LAK on r2SCAN geometries gives an In atom (with a share of the trapped electrons; neighbours O at 2.12, 2.17 and 2.19 Å; nearest metal In at 3.19 Å; 2.94 Å from the defect) at interstitial H (charge -1; as a hydroxyl; nearest metals In at 2.6 Å, In at 2.7 Å, In at 2.7 Å, In at 2.9 Å and In at 3.5 Å) in In₂O₃ in the amorphous phase (remark: such values missed their lab check, which had only other elements; a learned potential made the glass; it may ionize in a larger cell; metals trap two of the electrons, and in HSE06 such forms are almost never as stable as charge +1; includes a lasting rearrangement of the glass) a ¹¹⁵In nuclear quadrupole coupling constant (C_Q) of 251 MHz and a η (EFG) of 0.18.